Simulation summary

| crystal | symmetry | case | theory | remark | isotropic part of the ⁷⁵As hyperfine interaction [MHz] | axial component T of the As-75 hyperfine tensor (A∥ = a_iso + 2T) [MHz] |
|---|---|---|---|---|---|---|
| zinc-blende gallium arsenide | - | Ga-site Mn, charge -1, spin 5/2, about Td symmetry, nucleus: As with 4 Ga at 2.45 to 2.46 Å, 10.13 Å from the atom with the most spin, mean of 12 alike | HSE06 | the isotropic part lacks core polarization; in a test radical the isotropic part was over 25% off the all-electron value | 0.81 | 0.07 |
| wurtzite GaN | P63mc | As on N's site next to Cd on Ga's site, charge 0, spin 1/2, about Cs symmetry, nucleus: As with 3 Ga at 2.27 to 2.28 Å and 1 Cd at 2.47 Å, part of the defect and with the most spin | PBEsol on HSE06 geometries | the isotropic part lacks core polarization; in a test radical the isotropic part was over 25% off the all-electron value | 39.8 | 163 |